DFT results

r²SCAN ΔSCF predicts that a Ga atom (neighbours O at 1.93, 1.98, 2.00, 2.08 and 2.18 Å; H at 1.63 Å; nearest metal In at 3.12 Å; 1.63 Å from the defect) at interstitial H (charge -1; as H on metal; nearest metals Ga at 1.6 Å, Ga at 1.6 Å, Ga at 2.5 Å, Ga at 3.1 Å and Ga at 3.3 Å) in amorphous oxide with a metal composition of In:Ga:Zn = 1:4:1 (remark: not checked against measurements; a learned potential made the glass; usually not the lowest form at this charge; includes a lasting rearrangement of the glass; without the cell's charged background, about 0.2 eV higher per unit of positive charge) has a Ga 2p XPS binding energy shift vs. the mean over Ga atoms in the defect-free film of -0.18 eV.
HSE06 ΔSCF on r²SCAN geometries gives a Ga atom (with a share of the trapped electrons; neighbours O at 1.89, 1.89 and 1.94 Å; nearest metal Ga at 2.43 Å; 1.22 Å from the defect) at an O vacancy holding one H (charge -1; as H on metal; the missing O was bonded to 3 Ga; nearest metals Ga at 1.2 Å, Ga at 1.8 Å, Ga at 2.8 Å, Ga at 2.9 Å and Zn at 3.5 Å) in amorphous Ga-Zn oxide (Ga:Zn = 2:1) (remark: not checked against measurements; a learned potential made the glass; metals trap two of the electrons; without the cell's charged background, about 0.2 eV higher per unit of positive charge) a Ga 2p XPS binding energy shift vs. the mean over Ga atoms in the defect-free film of -0.50 eV.